Simulation summary

Within r2SCAN meta-GGA, K2NiF4-type Ba₂PbO₄ is found to have a highest hole effective mass in any crystal direction of 2.17 m_e, a VB1–VB2 splitting at the VBM of 0.05 eV, a minimum energy separation to the next conduction band for states near the CBM of 2.87 eV and a smallest energy separation to the next band among states near the valence band maximum of 0.00 eV.

Pb2La2O7 in Fd-3m was studied in r2SCAN meta-GGA, where its highest hole effective mass in any crystal direction equals 2.12 m_e, its VB1–VB2 splitting at the VBM equals 0.00 eV, its minimum energy separation to the next conduction band for states near the CBM equals 2.30 eV, its smallest energy separation to the next band among states near the valence band maximum equals 0.00 eV, its splitting between the spin-up and spin-down conduction band minima equals 0.00 eV and its abs(Ev↑ − Ev↓) equals 0.00 eV.

half-Heusler TaIrSn was studied in r2SCAN+rVV10, where its highest hole effective mass in any crystal direction equals 0.758 m_e, its VB1–VB2 splitting at the VBM equals 0.00 eV and its limited conduction-band density-of-states mass equals 0.70 m_e.

Within r2SCAN+rVV10, Tl₄V₂O₇ in R-3m is found to have a highest hole effective mass in any crystal direction of 1.49 m_e, a VB1–VB2 splitting at the VBM of 0.67 eV, a minimum energy separation to the next conduction band for states near the CBM of 0.00 eV, a smallest energy separation to the next band among states near the valence band maximum of 0.54 eV, a splitting between the spin-up and spin-down conduction band minima of 0.00 eV and an abs(Ev↑ − Ev↓) of 0.00 eV.

MoAsTe2 in P-3m1 was studied in r2SCAN meta-GGA (remark: or more), where its highest hole effective mass in any crystal direction equals 50 m_e.

Within r2SCAN meta-GGA, Li₈PbO₆ in R-3 is found to have a highest hole effective mass in any crystal direction of 5.16 m_e, a VB1–VB2 splitting at the VBM of 0.19 eV, a minimum energy separation to the next conduction band for states near the CBM of 4.59 eV and a smallest energy separation to the next band among states near the valence band maximum of 0.00 eV.

BiSCl in Pnma was studied in r2SCAN meta-GGA, where its highest hole effective mass in any crystal direction equals 1.73 m_e, its VB1–VB2 splitting at the VBM equals 0.00 eV, its minimum energy separation to the next conduction band for states near the CBM equals 0.02 eV, its smallest energy separation to the next band among states near the valence band maximum equals 0.00 eV and its r2SCAN limited electron DOS effective mass equals 1.54 m_e.

Within r2SCAN meta-GGA, Ag₂WS₄ in I-42m is found to have a highest hole effective mass in any crystal direction of 47.77 m_e, a VB1–VB2 splitting at the VBM of 0.31 eV, a minimum energy separation to the next conduction band for states near the CBM of 0.00 eV, a smallest energy separation to the next band among states near the valence band maximum of 0.24 eV and a r²SCAN mean in-plane hole mass of 0.76 m_e.

Within r2SCAN+rVV10, RbSnBr₃ in Pnma is found to have a highest hole effective mass in any crystal direction of 0.21 m_e, a VB1–VB2 splitting at the VBM of 0.98 eV, a minimum energy separation to the next conduction band for states near the CBM of 0.13 eV, a smallest energy separation to the next band among states near the valence band maximum of 0.86 eV, a splitting between the spin-up and spin-down conduction band minima of 0.00 eV and an abs(Ev↑ − Ev↓) of 0.00 eV.

In₂HfS₅ in P-3m1 was studied in r2SCAN+rVV10, where its highest hole effective mass in any crystal direction equals 33.24 m_e, its VB1–VB2 splitting at the VBM equals 0.43 eV, its minimum energy separation to the next conduction band for states near the CBM equals 0.60 eV, its smallest energy separation to the next band among states near the valence band maximum equals 0.24 eV and its average in-plane electron effective mass equals 0.29 m_e.

Within r2SCAN meta-GGA, CrSbS₃ in Pnma is found to have a highest hole effective mass in any crystal direction of 1.52 m_e, a VB1–VB2 splitting at the VBM of 0.11 eV, a minimum energy separation to the next conduction band for states near the CBM of 0.00 eV, a smallest energy separation to the next band among states near the valence band maximum of 0.07 eV, a splitting between the spin-up and spin-down conduction band minima of 0.11 eV and an abs(Ev↑ − Ev↓) of 0.41 eV.

Within r2SCAN+rVV10, K₂PtS₂ in Immm (remark: or more) is found to have a highest hole effective mass in any crystal direction of 50 m_e.

Rb2SnBr4 in Cmce was studied in r2SCAN+rVV10 (remark: or more), where its highest hole effective mass in any crystal direction equals 50 m_e.

LiScPtSn in F-43m was studied in r2SCAN+rVV10, where its highest hole effective mass in any crystal direction equals 0.35 m_e, its VB1–VB2 splitting at the VBM equals 0.94 eV, its minimum energy separation to the next conduction band for states near the CBM equals 0.87 eV, its smallest energy separation to the next band among states near the valence band maximum equals 0.25 eV and its n-type Fermi surface complexity factor Nv*K* equals 4.9.

HfSn₂SeS₅ in P3m1 was studied in r2SCAN+rVV10 (remark: or more), where its highest hole effective mass in any crystal direction equals 50 m_e.

TlBiMo2O8 in Pccm was studied in r2SCAN meta-GGA, where its highest hole effective mass in any crystal direction equals 14.98 m_e, its VB1–VB2 splitting at the VBM equals 0.27 eV, its minimum energy separation to the next conduction band for states near the CBM equals 0.11 eV, its smallest energy separation to the next band among states near the valence band maximum equals 0.17 eV, its splitting between the spin-up and spin-down conduction band minima equals 0.00 eV and its abs(Ev↑ − Ev↓) equals 0.00 eV.

Within r2SCAN+rVV10, CsCr₂NS₂ in Pmm2 is found to have a highest hole effective mass in any crystal direction of 13.8 m_e, a VB1–VB2 splitting at the VBM of 0.82 eV, a minimum energy separation to the next conduction band for states near the CBM of 0.42 eV and a smallest energy separation to the next band among states near the valence band maximum of 0.51 eV.

Tl₃SeI in Cmcm was studied in r2SCAN+rVV10, where its highest hole effective mass in any crystal direction equals 2.41 m_e, its VB1–VB2 splitting at the VBM equals 0.16 eV, its minimum energy separation to the next conduction band for states near the CBM equals 0.77 eV, its smallest energy separation to the next band among states near the valence band maximum equals 0.00 eV and its average effective mass of the heavier carrier equals 0.29 m_e.

Within r2SCAN+rVV10, MgAl₂S₄ in R-3m (remark: or more) is found to have a highest hole effective mass in any crystal direction of 50 m_e.

Ac2ThO4Te in P4/mmm was studied in r2SCAN meta-GGA, where its highest hole effective mass in any crystal direction equals 15.15 m_e, its VB1–VB2 splitting at the VBM equals 0.00 eV, its minimum energy separation to the next conduction band for states near the CBM equals 0.47 eV, its smallest energy separation to the next band among states near the valence band maximum equals 0.00 eV, its splitting between the spin-up and spin-down conduction band minima equals 0.00 eV and its abs(Ev↑ − Ev↓) equals 0.00 eV.

In₆Te₂Se₇ in Cm was studied in r2SCAN+rVV10, where its highest hole effective mass in any crystal direction equals 4.553 m_e, its VB1–VB2 splitting at the VBM equals 0.10 eV and its avg. intralayer hole eff. mass equals 0.99 m_e.

Within r2SCAN+rVV10, KMgBi in P4/nmm (remark: or more) is found to have a highest hole effective mass in any crystal direction of 50 m_e.

ordered LiBa₀.₅Sr₀.₅Bi in P-3m1 was studied in r2SCAN+rVV10, where its highest hole effective mass in any crystal direction equals 0.63 m_e, its VB1–VB2 splitting at the VBM equals 0.14 eV, its minimum energy separation to the next conduction band for states near the CBM equals 0.71 eV, its smallest energy separation to the next band among states near the valence band maximum equals 0.06 eV, its average effective mass of the heavier carrier equals 0.39 m_e and its e–h directional contrast equals 23.9.

Within r2SCAN+rVV10, In₃PS₂ in P3m1 is found to have a highest hole effective mass in any crystal direction of 1.67 m_e, a VB1–VB2 splitting at the VBM of 0.14 eV, a minimum energy separation to the next conduction band for states near the CBM of 1.29 eV, a smallest energy separation to the next band among states near the valence band maximum of 0.04 eV and an average effective mass of the heavier carrier of 0.33 m_e.